First-principles data

Calculations on Ge₂As₂S₇ (#33) with Meep, on r2SCAN with the gap of HSE06 yield a 193 nm extinction ratio as a wire-grid polarizer of 39.4 dB and a WGP transmittance at 193 nm of 26 %. With Meep, on r2SCAN, we obtain for YMgAu₄ (#216) a 193 nm extinction ratio as a wire-grid polarizer of 18.7 dB and a WGP transmittance at 193 nm of 27 %. Calculations on Y2AsBr2 (R-3m) (gap: HSE06, wavelength: 193, period: 100, width: 27, height: 150) with Meep, on r2SCAN yield a 193 nm extinction ratio as a wire-grid polarizer of 41.7 dB and a WGP transmittance at 193 nm of 34 %. Calculations on Nd2Cd5S8 (P2/m) with Meep, on r2SCAN with the gap of HSE06 yield a 193 nm extinction ratio as a wire-grid polarizer of 36.4 dB and a WGP transmittance at 193 nm of 24 %. Calculations on La₃MgH₄ (#123) with Meep, on r2SCAN yield a 193 nm extinction ratio as a wire-grid polarizer of 13.0 dB and a WGP transmittance at 193 nm of 24 %. Calculations on NaCa₃Gd₄Ti₃Ta₄NbO₂₈ (#10) (gap: own, wavelength: 193, period: 100, width: 30, height: 150) with Meep, on r2SCAN yield a 193 nm extinction ratio as a wire-grid polarizer of 26.2 dB and a WGP transmittance at 193 nm of 33 %. With Meep, on r2SCAN+rVV10 with the gap of HSE06, we obtain for Sc₂Te₂Se (#166) (gap: HSE06, wavelength: 193, period: 100, width: 30, height: 150) a 193 nm extinction ratio as a wire-grid polarizer of 22.6 dB and a WGP transmittance at 193 nm of 28 %. Calculations on ZnMoN₂ (#160) with Meep, on r2SCAN with the gap of HSE06 yield a 193 nm extinction ratio as a wire-grid polarizer of 28.9 dB and a WGP transmittance at 193 nm of 30 %. With Meep, on r2SCAN with the gap of HSE06, we obtain for CdZn₂WN₄ (#31) a 193 nm extinction ratio as a wire-grid polarizer of 36.5 dB and a WGP transmittance at 193 nm of 22 %. Calculations on Hf₂ZrN₂ (#160) with Meep, on r2SCAN yield a 193 nm extinction ratio as a wire-grid polarizer of 30.4 dB and a WGP transmittance at 193 nm of 27 %. Calculations on Sc₃NiH₄ (#123) with Meep, on r2SCAN yield a 193 nm extinction ratio as a wire-grid polarizer of 15.2 dB and a WGP transmittance at 193 nm of 25 %. With Meep, on r2SCAN with the gap of HSE06, we obtain for Cs₂SnH₆ (#225) a 193 nm extinction ratio as a wire-grid polarizer of 26.7 dB and a WGP transmittance at 193 nm of 31 %.